A substitutional Hf impurity at the Ti site (6-fold site) in NiTi2 (space group Fd-3m) (1-in-16 replacement) was studied in HSE06, where its N(E) within ~0.4 eV of EF equals 0.439 states/eV per atom. The (100) surface of Sr2Zr2Sb2OF2 (space group I4/mmm) (4.3 Å film) was studied in r²SCAN, where its EA equals 3.07 eV. Within GGA-PBEsol, CoNi4 (space group I4/m) is found to have a N(E) within ~0.4 eV of EF of 1.320 states/eV per atom, a spin polarization ratio near the Fermi energy of -65.32 %, a GH of 115.3 GPa, a Young's modulus (Voigt–Reuss–Hill average) of 297.0 GPa, a C11 of 360.0 GPa and a C12 of 153.9 GPa. A neutral In vacancy in Y2ScInN4 (space group Cmmm) (32-atom cell) was studied in r²SCAN (remark: doubtful: the moment doesn't fit the electron count, so bands are partly filled on this k-mesh), where its net spin magnetization integrated over the cell equals 2.382 μ_B and its highest spin moment of any atom equals 0.281 μ_B. Within PBEsol+D3(BJ), ordered InP0.75As0.25 (space group P3m1) (remark: doubtful: the gap is so narrow that the bands may be inverted) is found to have a directionally averaged hole effective mass (harmonic mean) of 0.069 m₀. BaCuSn (space group P-6m2) was studied in r²SCAN, where its length of lattice vector a equals 4.496 Å and its c-axis length equals 5.165 Å. Within BLYP, high-temperature hexagonal Al2BaO4 (remark: doubtful: it includes the strain energy of another functional's geometry) is found to have a formation energy from the elements of -3.31 eV atom⁻¹. In the lab, Al2BaO4 (P63) shows a formation enthalpy of -2327.6 kJ/mol, or -3.4462 eV/atom (298 K). A neutral Br monovacancy (next to 3 V) in Br6MnV2 (space group C2/m) (calculated in a cell of 27 atoms) was studied in rVV10 (remark: not the ground state), where its computed largest eigenvalue gap in the neighborhood of the Fermi level equals 0.209 eV and its computed energy gap between occupied and unoccupied states equals 0.209 eV. the Ni3Sc2Y (110) surface (space group P4/mmm) (9.0 Å thick) was studied in GGA-PBEsol, where its surface energy equals 1.30 J/m^2. Within PET-MAD-S 1.6 (machine-learned potential), monoclinic C5V6 (space group C2/m) is found to have a wavenumber of the lowest-lying optical phonon at the Brillouin zone centre (negative if imaginary) of 201.9 cm-1. A substitutional Ga impurity at the Co site (site 1 of 5) in Co5Fe3 (space group P4mm) (1-in-20 replacement) was studied in r²SCAN+rVV10 (remark: doubtful: it includes the strain energy of another functional's geometry), where its substitution energy E_sub equals 0.13 eV. The neutral O interstitial in Mo4N8RuTi3 (space group Cm) (calculated in a cell of 32 atoms) was studied in r²SCAN, where its N(E) within ~0.4 eV of EF equals 0.320 states/eV per atom.